Calculated properties

transition-state theory on optB88-vdW//r2SCAN+rVV10 gives bis(ethylcyclopentadienyl)ruthenium adsorbed on a full inhibitor layer of hexamethyldisilazane (bound by SiMe3(NHSiMe3) + H* → SiC3H9* + SiC3H11N; 2.8 per nm²) on OH-terminated amorphous SiO2 (4.1 OH nm⁻²) (1.45 nm² surface unit cell) (remark: not checked against measurements; one patch of a glass that a learned potential made; the slab has a lower form; with estimated vibrations) a log10(k_des/s⁻¹) for molecular desorption at 150 °C of 9.9, a log10(k_des/s⁻¹) for molecular desorption at 250 °C of 11.5 and a log10(k_des/s⁻¹) for molecular desorption at 350 °C of 12.6.